| Formula | Space group | Method | Result |
|---|---|---|---|
| MgZnPo2 | I-42d | r2SCAN+rVV10 | quadrupole coupling size (Zn) 0.616 MHz; highest NQR line (Zn) 0.185 MHz; field gradient Vzz (Po) -23.4 ×10²¹ V/m²; field gradient's asymmetry (Po) 0.96 |
| monoclinic BaHfSe₃ | C2/c | r2SCAN+rVV10 | quadrupole coupling size (Hf) 1045 MHz; highest NQR line (Hf) 219 MHz |
| Y3GeN2 | P63/mmc | r2SCAN meta-GGA | quadrupole coupling size (N) 0.105 MHz; highest NQR line (N) 0.079 MHz |
| orthorhombic NbNiTe₅ | Cmcm | r2SCAN+rVV10 | quadrupole coupling size (Nb) 22.7 MHz; highest NQR line (Nb) 3.63 MHz |
| cubic HfNbZn₄ | F4̄3m | r2SCAN meta-GGA | quadrupole coupling size (Nb) 21.6 MHz; highest NQR line (Nb) 3.60 MHz; field gradient Vzz (Zn) 4.76 ×10²¹ V/m²; field gradient's asymmetry (Zn) 0.00; quadrupole coupling size (Zn) 14.0 MHz; highest NQR line (Zn) 4.21 MHz |
| tetragonal La₂MgP₃Pd₄ | P4̄m2 | r2SCAN meta-GGA | quadrupole coupling size (Mg) 0.689 MHz; highest NQR line (Mg) 0.207 MHz |
| hexagonal LaSi₃Ti | P6₃/mmc | r2SCAN meta-GGA | quadrupole coupling size (Ti) 14.8 MHz; highest NQR line (Ti) 3.16 MHz; field gradient Vzz (Si) 0.86 ×10²¹ V/m²; field gradient's asymmetry (Si) 0.16 |
| orthorhombic B₂CoNb₂ | Cmmm | r2SCAN meta-GGA | quadrupole coupling size (Co) 14.9 MHz; highest NQR line (Co) 3.17 MHz; field gradient Vzz (B) -0.20 ×10²¹ V/m²; field gradient's asymmetry (B) 0.97; quadrupole coupling size (B) 0.196 MHz; highest NQR line (B) 0.112 MHz |
| orthorhombic BIn₂Ir₂ | Immm | r2SCAN meta-GGA | quadrupole coupling size (B) 2.67 MHz; highest NQR line (B) 1.34 MHz |
| BaSrIr | P21/m | r2SCAN+rVV10 | quadrupole coupling size (Sr) 54.6 MHz; highest NQR line (Sr) 9.01 MHz |
| hexagonal Hf₂InN | P6₃/mmc | r2SCAN meta-GGA | quadrupole coupling size (In) 407 MHz; highest NQR line (In) 67.8 MHz; field gradient Vzz (N) -0.21 ×10²¹ V/m²; field gradient's asymmetry (N) 0.00; quadrupole coupling size (N) 0.106 MHz; highest NQR line (N) 0.080 MHz |
| monoclinic HfTe₄V | P2/m | r2SCAN+rVV10 | quadrupole coupling size (V) 4.18 MHz; highest NQR line (V) 0.833 MHz |